{"compound": "4H-SiC crystal grown at 2200 °C (anion share 0.7) with Al incorporated at 10^20.7 cm⁻³", "method": "VASP (PBEsol with hybrid band edges)", "log10 of the holes per cm³": 18.22, "acceptor level [eV]": 0.354, "log10 of the compensating charge per cm³": 19.37, "supersaturation [eV]": 0.305}